Compound	Case	Functional	Remark	Result
a shorted capacitor of tetragonal (P4mm) BaTiO3 (001) between RuO2-ended SrRuO3(001) electrodes	17 cation planes thick, ending in BaO, at -1% biaxial strain, cubic perovskite SrRuO3 strained to fit the film, abrupt single-domain model	LDA on r2SCAN+rVV10 geometries	the same calculation in r2SCAN+rVV10 missed its lab check; sensitive to spin; a band edge is near the Fermi level in r2SCAN+rVV10, so carriers may spill into the film; includes any change in the interface's bonding	ΔφBn on switching P from pointing toward the electrode to pointing away from it 0.88 eV
TaC/Al0.67Sc0.33N/TaC stack in short circuit ((0001)-oriented wurtzite film, C-terminated (111) electrodes)	8-cation-layer film, minority cations ordered in zigzag chains, NaCl-type TaC electrodes strained to the film's lattice, monodomain, sharp interfaces	r2SCAN+rVV10	this method missed its lab check; includes any change in the interface's bonding	ΔφBn on switching P from pointing toward the electrode to pointing away from it -0.42 eV; Φn(P away from electrode) − Φn(P toward electrode), scaled to a thick film -0.41 eV; effective electrode screening length (λ_eff) -0.017 Å